La/Cl co-substituted tetragonal ZrO2 of space group P42/nmc, with La on 6.25% of cation sites and Cl on 3.12% of anion sites, cell and ions relaxed to zero stress, single Zr30La2O62Cl2 SQS cell / HSE06 on r2SCAN+rVV10 geometries (remark: the same calculation in r2SCAN+rVV10 missed its lab check; the tetragonal cell is distorted, and is tetragonal only on average) / energy relative to the polar orthorhombic Pca2_1 phase: 12.2 meV per formula unit
P21/c-phase ZrO2 with 6.25% of the cation sites taken by Sc and 3.12% of the anion sites taken by Cl, cell and ions relaxed to zero stress, single Zr30Sc2O62Cl2 SQS cell / r2SCAN+rVV10 (remark: not checked against measurements) / energy relative to the polar orthorhombic Pca2_1 phase: -42.2 meV per formula unit
Ba/W co-doped tetragonal HfO2 (P42/nmc) with 3.12% Ba and 3.12% W on the cation sites, cell and ions relaxed to zero stress, single Hf30BaWO64 SQS cell / LDA (remark: the same calculation in r2SCAN+rVV10 missed its lab check; the tetragonal cell is distorted, and is tetragonal only on average) / energy relative to the polar orthorhombic Pca2_1 phase: 35.3 meV per formula unit
t-phase Hf0.5Zr0.5O2 (P42/nmc) with 6.25% Tb (cation-site basis) and 1.56% compensating O vacancies (O-site basis), cell and ions relaxed to zero stress, single Hf15Zr15Tb2O63 SQS cell / r2SCAN+rVV10 (remark: this method missed its lab check) / energy relative to the polar orthorhombic Pca2_1 phase: 18.7 meV per formula unit
tetragonal (P42/nmc) ZrO2 with Se on 1.56% of the anion sites, stress-free, Zr32O63Se cell / r²SCAN (remark: the same calculation in r2SCAN+rVV10 missed its lab check) / energy relative to the polar orthorhombic Pca2_1 phase: 35.9 meV per formula unit
(Sc, H)-codoped Hf0.5Zr0.5O2 in the antipolar Pbca structure (3.12% cation and 1.56% anion substitution, respectively), cell and ions relaxed to zero stress, single Zr16Hf15ScO63H SQS cell / LDA (remark: not checked against measurements) / energy relative to the polar orthorhombic Pca2_1 phase: -12.2 meV per formula unit
tetragonal (P42/nmc) Hf0.75Zr0.25O2 with Ga on 12.5% of the cation sites and compensating vacancies on 3.12% of the O sites, stress-free, one quasi-random Hf21Zr7Ga4O62 cell / r²SCAN (remark: the same calculation in r2SCAN+rVV10 missed its lab check; the tetragonal cell is distorted, and is tetragonal only on average) / energy relative to the polar orthorhombic Pca2_1 phase: -27.4 meV per formula unit
anion-substituted t-phase HfO2 (P42/nmc) with 1.56% N and 1.56% H on anion sites, Hf32O62NH cell at its equilibrium lattice parameters / HSE06 on r2SCAN+rVV10 geometries (remark: the same calculation in r2SCAN+rVV10 missed its lab check) / energy relative to the polar orthorhombic Pca2_1 phase: 74.7 meV per formula unit